Formula & System & Functional & Remark & Result \\
\hline
Pca2_1 HfO2 (111) slab in vacuum (2 cation layers) & P_s along c, 1 × (F⁻ adsorbed on the + face, F replacing O on the − face) per cell of area 45 Å² & one-shot HSE06 on r2SCAN+rVV10 orbitals and geometries & this method missed its lab check; the k-mesh can miss a band edge & IE from the bulk valence band edge (P⁺ face) 8.70 eV; IP (bulk VBM, P⁻ surface) 8.07 eV \\
M-phase (P21/c) Hf0.5Zr0.5O2 (100) film with 3 layers of metal ions and vacuum on both sides & alternating Hf and Zr planes, bare surfaces & HSE06 on r2SCAN+rVV10 geometries & not checked against measurements; it may have no barrier to the lower form; only metastable; the k-mesh can miss a band edge & IP (surface with the higher vacuum level) 7.60 eV; ionization energy of the surface with the lower vacuum level 6.39 eV; higher-vacuum-level-side electron affinity 3.41 eV; E_EA on the low-vacuum-level side of the slab 2.19 eV; calculated E_gap (counting any surface states) 4.19 eV \\
Pca2_1 ZrO2 (001) slab in vacuum (8 cation layers) & P along [001], double-sided H2O adsorption (2 per face) with 1 H⁺ removed at P+ and re-adsorbed at P−, all per 27 Å² cell & one-shot HSE06 on r2SCAN+rVV10 orbitals and geometries & not checked against measurements; sensitive to the arrangement of H; the k-mesh can miss a band edge & ionization potential (IP) on the positive-polarization side 6.80 eV; ionisation energy I of the surface with negative bound charge 6.15 eV; electron affinity of the positive polar surface 1.38 eV; electron affinity (negative polarization face) 0.72 eV; calculated E_gap (counting any surface states) 5.43 eV \\
self-supporting (100)-cut sheet of tetragonal anatase (I41/amd) TiO2 made up of 8 layers of cations & 2×1 cell, with 4 × (O replaced by 2 F) on each face per 72 Å² cell & r2SCAN+rVV10 & the same calculation in HSE06 missed its lab check; the k-mesh can miss a band edge & IE from the bulk valence band edge (two-face mean) 9.70 eV \\